{"formula": "HfZrO4", "sg": "Pc", "case": "W on Hf's site next to interstitial H, polar orthorhombic phase, Hf and Zr in alternate (001) planes, charge -2, spin 1/2, about C1 symmetry, nucleus: Hf with 7 O at 2.03 to 2.31 Å, 3.83 Å from the atom with the most spin", "xc": "HSE06", "remark": "hardly checked against measurements for such a metal; the isotropic part lacks core polarization", "A_iso(¹⁷⁷Hf) [MHz]": 2.75, "¹⁷⁷Hf dipolar HFC A_dip (A∥ = A_iso + 2A_dip) [MHz]": 0.13}
{"formula": "bare TiN(100) surface", "case": "ordered monolayer of the carboxylic acid C19H38O2 (R-COOH → RCOO* + ½ H2, R = octadecyl), Γ = 4.48 molecules nm⁻², 2/cell", "xc": "rev-vdW-DF2", "remark": "this kind of calculation missed its lab check", "monolayer height, measured from the uncoated surface's highest atom to the molecules' highest atom with H omitted [Å]": 21.2}